Simulation summary

[PET-MAD] MgFeIr2 (Fm-3m), (110) surface: ΔE_ads of undissociated N₂ (relaxed and computed with an ML potential) = -0.69 eV
[r²SCAN+rVV10] orthorhombic aluminium oxychloride (#59): rigidity modulus = 38 GPa, tensile modulus = 93 GPa
[r²SCAN+U] TlCa5Co2(SeO3)8 (C2) (remark: the magnetic order is undecided): magnetic moment = 0.15 μ_B/atom
[r2SCAN meta-GGA] rhombohedral Al17 P17 Si2 (#160): V/N = 20.6 Å³ per atom
[r2SCAN meta-GGA] orthorhombic Al1 Li1 Pt3 Si5 (#44): formation energy = -0.50 eV atom⁻¹
[r²SCAN+rVV10] PrAg3Se3 (P-31m), neutral Ag vacancy (remark: 4f moments left out): total magnetic moment change ΔM upon vacancy formation = 0.00 Bohr magnetons
[r²SCAN+rVV10] BaYO2 (P63/mmc): V/N = 17.1 Å³ per atom
[r2SCAN meta-GGA] orthorhombic zinc orthoarsenite (#55): magnetic moment = 0.00 μ_B/atom
[r2SCAN meta-GGA] Sr2TeSe (R-3m): magnetic moment = 0.00 μ_B/atom
[r²SCAN+U] monoclinic Ba7 Mn4 O12 Sr1 (#6): D_calc = 5.80 g/cm3
[r²SCAN+rVV10] monoclinic Fe2 Ru8 Si3 Sn2 Ti5(112̄) surface (#12), nonmagnetic calculation: surface energy per unit area = 2.88 J/m^2
[r2SCAN meta-GGA] tetragonal Co1 Mn1 Sn4 (#97): theoretical VBM–CBM gap = 0.00 eV
[r2SCAN meta-GGA] cubic Hf1 Ni4 Zn1(210) surface (#216), nonmagnetic calculation: surface energy per unit area = 2.39 J/m^2
[r²SCAN+U] delafossite CuCoO₂(112̄0) surface (#166), nonmagnetic calculation: surface energy per unit area = 1.83 J/m^2
[r2SCAN meta-GGA] orthorhombic manganese aluminum (#51): minimum site-exchange energy of two unlike atoms = 0.86 eV
[r2SCAN meta-GGA] trigonal C1 Mg2 Zr2 (#164): magnetic moment = 0.00 μ_B/atom
[an optimally tuned hybrid (PBE-based)] CdBe4Te5 (P21): tuned short-range Hartree–Fock exchange fraction = 34.9 %, Wannier spread Ω of the orbital used for tuning = 3.24 Å²
[r2SCAN meta-GGA] triclinic Ba18 Bi1 Mo6 O54 Y11 (#2): D_calc = 6.07 g/cm3, energy relative to competing phases = 24 meV per atom, energy of cohesion = 6.11 eV atom⁻¹
[r2SCAN meta-GGA] orthorhombic Ce1 Se3 Tb1 (#62) (remark: 4f moments left out; the magnetic order is undecided): largest atomic magnetic moment = 1.00 Bohr magnetons, spontaneous magnetization = 0.09 T
[SCAN] orthorhombic Ba4 O5 Ru1 (#71): formation energy = -2.43 eV atom⁻¹
[HSE06 hybrid DFT] triclinic Al7 B1 O28 Ti1 V7 (#1) (remark: the magnetic order is undecided): magnetic moment = 0.11 μ_B/atom
[r2SCAN meta-GGA] orthorhombic Ir1 O4 Sr1 (#62): formation energy = -1.58 eV atom⁻¹
[r2SCAN meta-GGA] monoclinic Ni1 Te4 Zr2 (#6), nonmagnetic calculation: D_calc = 6.01 g/cm3, energy of cohesion = 4.51 eV atom⁻¹, electronic DOS g(E_F) = 0.059 per eV per atom
[r2SCAN meta-GGA] cubic Ga1 Te3 Y4 (#217): magnetic moment = 0.00 μ_B/atom